Calculated properties

Σ5 (210)[001] symmetric tilt grain boundary in CsCl-type IrAl by r²SCAN (remark: not checked against measurements) -> work of separation per unit area 3.51 J m-2
asymmetric Σ9 [1-10] tilt boundary in face-centred cubic rhodium with boundary plane (552) in one grain and (-1-12) in the other by GGA-PBEsol (remark: not checked against measurements) -> work of separation per unit area 4.18 J m-2
(21-31) TB in h.c.p. Os by r²SCAN (remark: not checked against measurements) -> work of separation per unit area 6.10 J m-2
the Σ9 (114)[1-10] symmetric tilt grain boundary in fluorite NiSi2 by r²SCAN (remark: not checked against measurements; a lower structure may exist; may depend on the cell's size) -> work of separation per unit area 2.42 J m-2